Simulation summary

Calculations on Li₂PdIn (F4̄3m) (single-crystalline, (110) top surface, in-plane current with I ⟂ [11̄0], specularity parameter p = 0 at all surfaces) with r2SCAN + a Boltzmann size-effect model (remark: not checked against measurements; its bulk resistivity comes from a calculation that missed its lab check) yield a square-wire resistivity at 295 K (5 nm wide) of 27.6 μΩ cm, a square-wire resistivity at 295 K (10 nm wide) of 17.8 μΩ cm and a square-wire resistivity at 295 K (20 nm wide) of 12.8 μΩ cm. Calculations on L10 TiGa ((110) single crystal, transport along [001], fully diffuse surface scattering (p = 0)) with r2SCAN + a Boltzmann size-effect model (remark: not checked against measurements; its bulk resistivity comes from a calculation that missed its lab check) yield a square-wire resistivity at 295 K (5 nm wide) of 52.1 μΩ cm, a square-wire resistivity at 295 K (10 nm wide) of 38.5 μΩ cm and a square-wire resistivity at 295 K (20 nm wide) of 31.4 μΩ cm. With PBEsol + a Boltzmann size-effect model, we obtain for YAu₂ (I4/mmm) (Fuchs–Sondheimer p = 0, no grain-boundary scattering, averaged over orientations) (remark: not checked against measurements; its bulk resistivity comes from a calculation that missed its lab check) a square-wire resistivity at 295 K (5 nm wide) of 40.9 μΩ cm, a square-wire resistivity at 295 K (10 nm wide) of 25.5 μΩ cm, a square-wire resistivity at 295 K (20 nm wide) of 17.6 μΩ cm and a square-wire resistivity at 295 K (50 nm wide) of 13.0 μΩ cm. With r2SCAN + a Boltzmann size-effect model, we obtain for AuCu3-type YIn3 (Pm-3m) ((001) top surface, current in that plane and perpendicular to [100], single crystal with fully diffuse surfaces) (remark: not checked against measurements; its bulk resistivity comes from a calculation that missed its lab check) a square-wire resistivity at 295 K (5 nm wide) of 37.1 μΩ cm, a square-wire resistivity at 295 K (10 nm wide) of 25.2 μΩ cm and a square-wire resistivity at 295 K (20 nm wide) of 19.0 μΩ cm. With r2SCAN + a Boltzmann size-effect model, we obtain for Ag₂ScAl (Fm3̄m) (single-crystalline, (001) top surface, in-plane current with I ⟂ [110], specularity parameter p = 0 at all surfaces) (remark: not checked against measurements; its bulk resistivity comes from a calculation that missed its lab check) a square-wire resistivity at 295 K (5 nm wide) of 49.8 μΩ cm, a square-wire resistivity at 295 K (10 nm wide) of 32.7 μΩ cm and a square-wire resistivity at 295 K (20 nm wide) of 24.4 μΩ cm. Calculations on hcp ruthenium ((101̄0) single crystal, transport along [1̄21̄0], fully diffuse surface scattering (p = 0)) with r2SCAN + a Boltzmann size-effect model (remark: not checked against measurements) yield a square-wire resistivity at 295 K (5 nm wide) of 14.7 μΩ cm, a square-wire resistivity at 295 K (10 nm wide) of 11.1 μΩ cm and a square-wire resistivity at 295 K (20 nm wide) of 9.09 μΩ cm. With r2SCAN + a Boltzmann size-effect model, we obtain for LiCu₂Si (Fm3̄m) (single-crystalline, (111) top surface, in-plane current with I ⟂ [101̄], specularity parameter p = 0 at all surfaces) (remark: not checked against measurements; its bulk resistivity comes from a calculation that missed its lab check) a square-wire resistivity at 295 K (5 nm wide) of 23.0 μΩ cm, a square-wire resistivity at 295 K (10 nm wide) of 14.1 μΩ cm and a square-wire resistivity at 295 K (20 nm wide) of 9.61 μΩ cm. Calculations on LuOs₂ (P6₃/mmc) (Fuchs–Sondheimer p = 0, no grain-boundary scattering, averaged over orientations) with RPBE + a Boltzmann size-effect model (remark: not checked against measurements; its bulk resistivity comes from a calculation that missed its lab check; the mean free path is too short for Boltzmann transport to be reliable) yield a square-wire resistivity at 295 K (5 nm wide) of 120 μΩ cm, a square-wire resistivity at 295 K (10 nm wide) of 105 μΩ cm, a square-wire resistivity at 295 K (20 nm wide) of 98.7 μΩ cm and a square-wire resistivity at 295 K (50 nm wide) of 94.8 μΩ cm. With r2SCAN + a Boltzmann size-effect model, we obtain for L12 MgAg₃ (Pm3̄m) ((111) single crystal, transport along [101̄], fully diffuse surface scattering (p = 0)) (remark: not checked against measurements; its bulk resistivity comes from a calculation that missed its lab check) a square-wire resistivity at 295 K (5 nm wide) of 17.2 μΩ cm, a square-wire resistivity at 295 K (10 nm wide) of 10.4 μΩ cm and a square-wire resistivity at 295 K (20 nm wide) of 6.79 μΩ cm. Calculations on Pd5ZnP (P4/mmm) ((100) top surface, current in that plane and perpendicular to [010], single crystal with fully diffuse surfaces) with r2SCAN + a Boltzmann size-effect model (remark: not checked against measurements; its bulk resistivity comes from a calculation that missed its lab check) yield a square-wire resistivity at 295 K (5 nm wide) of 26.6 μΩ cm, a square-wire resistivity at 295 K (10 nm wide) of 19.0 μΩ cm and a square-wire resistivity at 295 K (20 nm wide) of 14.9 μΩ cm. Calculations on ReBe2 (P63/mmc) ((11-20) top surface, current along [0001], single crystal with fully diffuse surfaces) with r2SCAN + a Boltzmann size-effect model (remark: not checked against measurements; its bulk resistivity comes from a calculation that missed its lab check) yield a square-wire resistivity at 295 K (5 nm wide) of 22.9 μΩ cm, a square-wire resistivity at 295 K (10 nm wide) of 17.1 μΩ cm and a square-wire resistivity at 295 K (20 nm wide) of 14.2 μΩ cm. Calculations on V₃PN (Cmcm) (Fuchs–Sondheimer p = 0, no grain-boundary scattering, averaged over orientations) with PBEsol + a Boltzmann size-effect model (remark: not checked against measurements; its bulk resistivity comes from a calculation that missed its lab check; the mean free path is too short for Boltzmann transport to be reliable) yield a square-wire resistivity at 295 K (5 nm wide) of 105 μΩ cm, a square-wire resistivity at 295 K (10 nm wide) of 93.1 μΩ cm, a square-wire resistivity at 295 K (20 nm wide) of 87.5 μΩ cm and a square-wire resistivity at 295 K (50 nm wide) of 84.4 μΩ cm. With r2SCAN + a Boltzmann size-effect model, we obtain for delta′-Al₃Li (Pm3̄m) ((111) single crystal, transport along [101̄], fully diffuse surface scattering (p = 0)) (remark: not checked against measurements; its bulk resistivity comes from a calculation that missed its lab check) a square-wire resistivity at 295 K (5 nm wide) of 17.9 μΩ cm, a square-wire resistivity at 295 K (10 nm wide) of 11.5 μΩ cm and a square-wire resistivity at 295 K (20 nm wide) of 8.12 μΩ cm. Calculations on HfNi₂Si₂ (I4/mmm) ((100) single crystal, transport along [010], fully diffuse surface scattering (p = 0)) with r2SCAN + a Boltzmann size-effect model (remark: not checked against measurements; its bulk resistivity comes from a calculation that missed its lab check) yield a square-wire resistivity at 295 K (5 nm wide) of 44.9 μΩ cm, a square-wire resistivity at 295 K (10 nm wide) of 29.6 μΩ cm and a square-wire resistivity at 295 K (20 nm wide) of 22.1 μΩ cm. Calculations on half-Heusler MgPdSb (F-43m) ((111) top surface, current in that plane and perpendicular to [10-1], single crystal with fully diffuse surfaces) with r2SCAN + a Boltzmann size-effect model (remark: not checked against measurements; its bulk resistivity comes from a calculation that missed its lab check) yield a square-wire resistivity at 295 K (5 nm wide) of 32.6 μΩ cm, a square-wire resistivity at 295 K (10 nm wide) of 21.2 μΩ cm and a square-wire resistivity at 295 K (20 nm wide) of 15.5 μΩ cm. With r2SCAN + a Boltzmann size-effect model, we obtain for LiCu₂Ge (Fm3̄m) ((110) single crystal, transport along [11̄0], fully diffuse surface scattering (p = 0)) (remark: not checked against measurements; its bulk resistivity comes from a calculation that missed its lab check) a square-wire resistivity at 295 K (5 nm wide) of 26.3 μΩ cm, a square-wire resistivity at 295 K (10 nm wide) of 16.6 μΩ cm and a square-wire resistivity at 295 K (20 nm wide) of 11.6 μΩ cm. Calculations on hexagonal vanadium disilicide (Fuchs–Sondheimer p = 0, no grain-boundary scattering, averaged over orientations) with r2SCAN + a Boltzmann size-effect model (remark: not checked against measurements; its bulk resistivity comes from a calculation that missed its lab check) yield a square-wire resistivity at 295 K (5 nm wide) of 94.9 μΩ cm, a square-wire resistivity at 295 K (10 nm wide) of 75.8 μΩ cm, a square-wire resistivity at 295 K (20 nm wide) of 66.4 μΩ cm and a square-wire resistivity at 295 K (50 nm wide) of 60.9 μΩ cm. With r2SCAN + a Boltzmann size-effect model, we obtain for FeB-type hafnium monosilicide (single-crystalline, (010) top surface, in-plane current with I ⟂ [001], specularity parameter p = 0 at all surfaces) (remark: not checked against measurements; its bulk resistivity comes from a calculation that missed its lab check) a square-wire resistivity at 295 K (5 nm wide) of 84.3 μΩ cm, a square-wire resistivity at 295 K (10 nm wide) of 51.3 μΩ cm and a square-wire resistivity at 295 K (20 nm wide) of 34.4 μΩ cm. With RPBE + a Boltzmann size-effect model, we obtain for L10 PtZn (Fuchs–Sondheimer p = 0, no grain-boundary scattering, averaged over orientations) (remark: not checked against measurements; its bulk resistivity comes from a calculation that missed its lab check) a square-wire resistivity at 295 K (5 nm wide) of 25.9 μΩ cm, a square-wire resistivity at 295 K (10 nm wide) of 15.0 μΩ cm, a square-wire resistivity at 295 K (20 nm wide) of 9.34 μΩ cm and a square-wire resistivity at 295 K (50 nm wide) of 5.87 μΩ cm. Calculations on beta1-PdZn ((110) single crystal, transport along [001], fully diffuse surface scattering (p = 0)) with r2SCAN + a Boltzmann size-effect model (remark: not checked against measurements; its bulk resistivity comes from a calculation that missed its lab check) yield a square-wire resistivity at 295 K (5 nm wide) of 17.2 μΩ cm, a square-wire resistivity at 295 K (10 nm wide) of 10.1 μΩ cm and a square-wire resistivity at 295 K (20 nm wide) of 6.37 μΩ cm. With r2SCAN + a Boltzmann size-effect model, we obtain for YNi₂Si₂ (I4/mmm) (single-crystalline, (001) top surface, in-plane current with I ⟂ [100], specularity parameter p = 0 at all surfaces) (remark: not checked against measurements; its bulk resistivity comes from a calculation that missed its lab check) a square-wire resistivity at 295 K (5 nm wide) of 47.8 μΩ cm, a square-wire resistivity at 295 K (10 nm wide) of 34.2 μΩ cm and a square-wire resistivity at 295 K (20 nm wide) of 27.3 μΩ cm. With r2SCAN + a Boltzmann size-effect model, we obtain for Ni₃Si (trinickel silicide) (Pm3̄m) (Fuchs–Sondheimer p = 0, no grain-boundary scattering, averaged over orientations) (remark: not checked against measurements; its bulk resistivity comes from a calculation that missed its lab check) a square-wire resistivity at 295 K (5 nm wide) of 87.7 μΩ cm, a square-wire resistivity at 295 K (10 nm wide) of 61.5 μΩ cm, a square-wire resistivity at 295 K (20 nm wide) of 48.2 μΩ cm and a square-wire resistivity at 295 K (50 nm wide) of 40.3 μΩ cm. Calculations on NbPd₂ (Immm) ((010) single crystal, transport along [100], fully diffuse surface scattering (p = 0)) with r2SCAN + a Boltzmann size-effect model (remark: not checked against measurements; its bulk resistivity comes from a calculation that missed its lab check) yield a square-wire resistivity at 295 K (5 nm wide) of 18.5 μΩ cm, a square-wire resistivity at 295 K (10 nm wide) of 14.0 μΩ cm and a square-wire resistivity at 295 K (20 nm wide) of 11.7 μΩ cm. Calculations on CrB-type niobium monoboride ((100) single crystal, transport along [001], fully diffuse surface scattering (p = 0)) with r2SCAN + a Boltzmann size-effect model (remark: not checked against measurements; its bulk resistivity comes from a calculation that missed its lab check) yield a square-wire resistivity at 295 K (5 nm wide) of 33.6 μΩ cm, a square-wire resistivity at 295 K (10 nm wide) of 21.0 μΩ cm and a square-wire resistivity at 295 K (20 nm wide) of 14.5 μΩ cm. With RPBE + a Boltzmann size-effect model, we obtain for Au₃In (Pmmn) (orientation-averaged, single crystal, fully diffuse surfaces, a < b) (remark: not checked against measurements; its bulk resistivity comes from a calculation that missed its lab check) a square-wire resistivity at 295 K (5 nm wide) of 33.1 μΩ cm, a square-wire resistivity at 295 K (10 nm wide) of 23.2 μΩ cm, a square-wire resistivity at 295 K (20 nm wide) of 18.2 μΩ cm and a square-wire resistivity at 295 K (50 nm wide) of 15.4 μΩ cm. With r2SCAN + a Boltzmann size-effect model, we obtain for Ca2Pd3Ge (R-3m) ((10-11) top surface, current in that plane and perpendicular to [01-1-1], single crystal with fully diffuse surfaces) (remark: not checked against measurements; its bulk resistivity comes from a calculation that missed its lab check) a square-wire resistivity at 295 K (5 nm wide) of 68.0 μΩ cm, a square-wire resistivity at 295 K (10 nm wide) of 41.4 μΩ cm and a square-wire resistivity at 295 K (20 nm wide) of 27.9 μΩ cm. With r2SCAN + a Boltzmann size-effect model, we obtain for CaNi₂Si₂ (I4/mmm) (Fuchs–Sondheimer p = 0, no grain-boundary scattering, averaged over orientations) (remark: not checked against measurements; its bulk resistivity comes from a calculation that missed its lab check) a square-wire resistivity at 295 K (5 nm wide) of 31.9 μΩ cm, a square-wire resistivity at 295 K (10 nm wide) of 22.2 μΩ cm, a square-wire resistivity at 295 K (20 nm wide) of 17.4 μΩ cm and a square-wire resistivity at 295 K (50 nm wide) of 14.7 μΩ cm. Calculations on YCo₂Si₂ (I4/mmm) ((001) single crystal, transport along [100], fully diffuse surface scattering (p = 0)) with r2SCAN + a Boltzmann size-effect model (remark: not checked against measurements; its bulk resistivity comes from a calculation that missed its lab check) yield a square-wire resistivity at 295 K (5 nm wide) of 54.3 μΩ cm, a square-wire resistivity at 295 K (10 nm wide) of 35.9 μΩ cm and a square-wire resistivity at 295 K (20 nm wide) of 26.0 μΩ cm. Calculations on epsilon-NiIn (P6/mmm) ((10-10) top surface, current in that plane and perpendicular to [0001], single crystal with fully diffuse surfaces) with r2SCAN + a Boltzmann size-effect model (remark: not checked against measurements; its bulk resistivity comes from a calculation that missed its lab check) yield a square-wire resistivity at 295 K (5 nm wide) of 98.2 μΩ cm, a square-wire resistivity at 295 K (10 nm wide) of 63.9 μΩ cm and a square-wire resistivity at 295 K (20 nm wide) of 44.6 μΩ cm. Calculations on CrB-type tantalum monoboride ((010) single crystal, transport along [001], fully diffuse surface scattering (p = 0)) with r2SCAN + a Boltzmann size-effect model (remark: not checked against measurements; its bulk resistivity comes from a calculation that missed its lab check) yield a square-wire resistivity at 295 K (5 nm wide) of 33.7 μΩ cm, a square-wire resistivity at 295 K (10 nm wide) of 20.9 μΩ cm and a square-wire resistivity at 295 K (20 nm wide) of 14.3 μΩ cm. With r2SCAN + a Boltzmann size-effect model, we obtain for LuNi2Ge2 (I4/mmm) ((101) top surface, current in that plane and perpendicular to [010], single crystal with fully diffuse surfaces) (remark: not checked against measurements; its bulk resistivity comes from a calculation that missed its lab check) a square-wire resistivity at 295 K (5 nm wide) of 33.4 μΩ cm, a square-wire resistivity at 295 K (10 nm wide) of 25.4 μΩ cm and a square-wire resistivity at 295 K (20 nm wide) of 21.5 μΩ cm. With r2SCAN + a Boltzmann size-effect model, we obtain for NiAs-type CuSn (P63/mmc) ((10-10) top surface, current in that plane and perpendicular to [-12-10], single crystal with fully diffuse surfaces) (remark: not checked against measurements; its bulk resistivity comes from a calculation that missed its lab check) a square-wire resistivity at 295 K (5 nm wide) of 27.6 μΩ cm, a square-wire resistivity at 295 K (10 nm wide) of 17.8 μΩ cm and a square-wire resistivity at 295 K (20 nm wide) of 12.4 μΩ cm.